Simulation summary

With LDA, we obtain for the (110) surface of VB in Fm-3m (10.6 Å film) (remark: doubtful: it includes the strain energy of another functional's geometry) a surface energy γ of 4.41 J/m2.
Calculations on a (110)-oriented cubic CdSe surface in F-43m (film 11.0 angstroms in thickness) with PBE yield a surface energy γ of 0.28 J/m2.
With PET-MAD-S 1.6 (machine-learned potential), we obtain for a (11-20)-oriented surface of niobium vanadium nitride (NbVN2) in P3m1 (film 4.7 angstroms in thickness) a surface energy γ of 1.62 J/m2.
Calculations on a (001)-oriented surface of titanium vanadium silicide (TiVSi4) in P2/c (film 8.1 angstroms in thickness) with r2SCAN+rVV10 (remark: doubtful: it includes the strain energy of another functional's geometry) yield a surface energy γ of 2.67 J/m2.
With r²SCAN, we obtain for a (11-20)-oriented Y3C2I surface in P-3m1 (film 7.5 angstroms in thickness) (remark: doubtful: it includes the strain energy of another functional's geometry) a surface energy γ of 1.27 J/m2.
Calculations on a (100)-oriented surface of strontium copper antimonide (SrCu2Sb2) in P4/nmm (film 11.3 angstroms in thickness) with PET-OMAD-S (machine-learned potential) yield a surface energy γ of 0.62 J/m2.
Calculations on the (110) surface of BaSrO2 in P4/mmm (10.7 Å film) with MACE-MPA-0 (machine-learned potential) yield a surface energy γ of 0.33 J/m2.
Calculations on a (11-20)-oriented Cd2SSe surface in R3m (film 8.6 angstroms in thickness) with PET-MAD-S 1.6 (machine-learned potential) yield a surface energy γ of 0.39 J/m2.
With PBE, we obtain for a (010)-oriented monoclinic Ga2Se3 surface (film 18.0 angstroms in thickness) a surface energy γ of 0.30 J/m2.
Calculations on a (11-20)-oriented surface of mercury zinc telluride (HgZnTe2) in R3m (film 6.8 angstroms in thickness) with revPBE (remark: doubtful: it includes the strain energy of another functional's geometry) yield a surface energy γ of 0.09 J/m2.
Calculations on a (100)-oriented B-type Y2O3 surface (film 4.5 angstroms in thickness) with r²SCAN (remark: doubtful: it includes the strain energy of another functional's geometry) yield a surface energy γ of 1.38 J/m2. When Y2O3 (monoclinic, C2/m) is measured, the mean surface energy is 2.78 J/m² (surface enthalpy).
With WC, we obtain for a (001)-oriented surface of tantalum niobium silicide (Ta2NbSi6) in C222 (film 6.6 angstroms in thickness) (remark: doubtful: it includes the strain energy of another functional's geometry) a surface energy γ of 2.57 J/m2.
With revPBE+D3(BJ), we obtain for a (0001)-oriented phenacite-type Ge3N4 surface (film 6.2 angstroms in thickness) (remark: doubtful: it includes the strain energy of another functional's geometry) a surface energy γ of 2.25 J/m2.
With r²SCAN, we obtain for the (100) surface of MgTaNbO6 in P-421m (9.5 Å film) a surface energy γ of 1.15 J/m2.
With PBEsol, we obtain for a (100)-oriented intermetallic FePd2Ni4 surface in C2/m (film 8.5 angstroms in thickness) a surface energy γ of 2.18 J/m2.
Calculations on a (11-20)-oriented intermetallic LiPt surface in P-6m2 (film 4.1 angstroms in thickness) with PBE yield a surface energy γ of 1.52 J/m2.
Calculations on a (001)-oriented rock-salt LiCl surface in Fm-3m (film 7.7 angstroms in thickness) with PET-OMAD-S+D3(BJ) (machine-learned potential) yield a surface energy γ of 0.40 J/m2.
With PBE, we obtain for a (100)-oriented surface of indium gallium antimonide (InGa2Sb3) in Imm2 (film 8.8 angstroms in thickness) (remark: doubtful: it includes the strain energy of another functional's geometry) a surface energy γ of 0.41 J/m2.
Calculations on a (100)-oriented surface of lead magnesium oxide (PbMgO2) in P4/nmm (film 6.4 angstroms in thickness) with PBE+D3 yield a surface energy γ of 1.05 J/m2.
With optB88-vdW, we obtain for a (001)-oriented surface of barium iridium oxide (Ba2IrO4) in I4/mmm (film 13.1 angstroms in thickness) (remark: doubtful: it includes the strain energy of another functional's geometry) a surface energy γ of 0.56 J/m2.
With AM05, we obtain for a (100)-oriented GaAl2P2N surface in Imm2 (film 3.6 angstroms in thickness) (remark: doubtful: it includes the strain energy of another functional's geometry) a surface energy γ of 0.78 J/m2.
With PBEsol, we obtain for a (11-20)-oriented surface of barium sulfide (BaS) in P63/mmc (film 8.7 angstroms in thickness) a surface energy γ of 0.62 J/m2.
With RPBE, we obtain for the (100) surface of CoAuGeSi in Pmn21 (7.1 Å film) (remark: doubtful: it includes the strain energy of another functional's geometry) a surface energy γ of 0.96 J/m2.
With PBEsol, we obtain for the (110) surface of YSc2N3 in I4/mmm (6.9 Å film) a surface energy γ of 1.12 J/m2.